Simulation summary

Tricarbonyl(2,3-dimethylbutadiene)ruthenium adsorbed on a full inhibitor layer of butylphosphonic acid (bound by BuPO3H2 + OH* → PC4H10O3* + H2O; 3.4 per nm²) on a-SiO2 slab with 4.1 surface OH per nm² (1.45 nm² cell) was studied in optB88-vdW//r2SCAN+rVV10 (remark: not checked against measurements; one patch of a glass that a learned potential made; the slab has a lower form), where its E_ads of the molecule (negative = bound) equals -1.00 eV.